DFT results

[r2SCAN+rVV10] clean Cu(100) surface, F atom (bonded to 2 Cu of the surface) of adsorbed atomic F, coverage 0.99 × 10¹⁴ cm⁻²: bond length F-Cu (to the surface) = 1.94 Å, height above the adsorbate-free surface's top heavy atom = 1.5 Å